{"formula": "chalcopyrite MgSiP2", "sg": "I-42d", "case": "at 0.5 GPa", "xc": "DFT-r2SCAN", "remark": "without LO-TO splitting", "highest optical phonon frequency at Γ [cm^-1]": 485}
{"formula": "Sr3As2", "sg": "#164", "xc": "WC", "remark": "doubtful: it relaxed to a cell whose proportions differ from the given one's by over 8%", "hole eff. mass (directional harmonic avg.) [m0]": 0.331, "Hill shear modulus [GPa]": 11.36, "Hill-averaged Young's modulus [GPa]": 29.79, "stiffness matrix element C11 [GPa]": 64.05, "stiffness matrix element C12 [GPa]": 32.72}
{"formula": "Au2SiSb", "sg": "#166", "case": "constrained to the Au2GeSb lattice", "xc": "DFT-PBEsol", "resistivity ρ at 300 K [μΩ cm]": 20.1}
{"formula": "Zr3Ti6CN2", "sg": "C2/m", "case": "+2.4% biaxial strain in the (001) plane", "xc": "DFT-HSE06", "average volume per atom [Å^3/atom]": 15.8}